Within r²SCAN, an O atom (bonded to 1 In, 1 Ga and 1 Zn; 3.55 Å from the defect) at an O vacancy (charge 0; the missing O was bonded to 1 In, 1 Ga and 2 Zn; nearest metals In at 1.5 Å, Ga at 1.8 Å, Zn at 2.2 Å, Zn at 2.7 Å and Ga at 3.5 Å) in amorphous InGaZnO4 (cooled at 3 K/ps) (remark: such values missed their lab check; a learned potential made the glass; includes a lasting rearrangement of the glass) is found to have a quadrupole coupling C_Q of ¹⁷O of 4.24 MHz and a field-gradient asymmetry η of 0.77.